Simulation summary

IrRhZnSn [F$\bar{4}$3m] by MACE-MPA-0 (machine-learned potential) => E$_{f}$ -0.33 eV per atom
Nb$_{2}$MoGa$_{2}$ [P4/mbm] by GGA-PBEsol => E$_{f}$ -0.31 eV per atom
SnGeSe$_{4}$ [P2$_{1}$/m], 2D form, 1 layer by BEEF-vdW (remark: doubtful: it includes the strain energy of another functional's geometry) => E$_{f}$ -0.13 eV per atom
Nb$_{2}$CrB$_{2}$ [P4/mbm] by OFR2 => E$_{f}$ -0.68 eV per atom